First-principles data

Q: What does r²SCAN on HSE06 geometries give for a rhenium-for-zinc substitution (ReZn) in zinc oxide (ZnO) (charge +3, spin 1, about C3v symmetry, nucleus: Zn with 4 O at 1.95 to 2.09 Å, 3.46 Å from the atom with the most spin, mean of 3 alike) (remark: the isotropic part lacks core polarization)?
A: The isotropic ⁶⁷Zn hyperfine coupling a is 6.04 MHz and the axial ⁶⁷Zn hyperfine coupling b (A∥ = a + 2b) is 0.45 MHz.

Q: What does HSE06 give for a zinc-for-aluminum substitution paired with a hafnium-for-aluminum substitution (ZnAl–HfAl) in aluminum nitride (AlN) (charge -1, spin 1/2, about Cs symmetry, nucleus: Zn with 4 N at 2.00 to 2.05 Å, part of the defect, 3.05 Å from the atom with the most spin) (remark: the isotropic part lacks core polarization)?
A: The isotropic ⁶⁷Zn hyperfine coupling a is -0.17 MHz and the axial ⁶⁷Zn hyperfine coupling b (A∥ = a + 2b) is 0.07 MHz.